r2SCAN shifted to the HSE06 gap predicts that orthorhombic BaCaZnS₃ in Cmcm has a refractive index at long wavelengths of 2.20, an electronic permittivity of 4.82, a refractive index at 589 nm of 2.28, a birefringence at long wavelengths of 0.028, a birefringence at 589 nm of 0.032 and a Abbe number of 19.
r2SCAN shifted to the HSE06 gap gives orthorhombic RbBi₃O₄Br₂ in Amm2 a refractive index at long wavelengths of 2.16, an electronic permittivity of 4.68, a refractive index at 589 nm of 2.25, a birefringence at long wavelengths of 0.147, a birefringence at 589 nm of 0.170 and a Abbe number of 18.